When PbZnTe$_{2}$ in R$\bar{3}$m is calculated with PET-OMAD-S (machine-learned potential), the volume per atom is 27.5 Å^3/atom.
We ran PET-OMat-S (machine-learned potential) on Al$_{2}$AsSb in P$\bar{4}$m2 and found that its volume per atom is 26.7 Å^3/atom.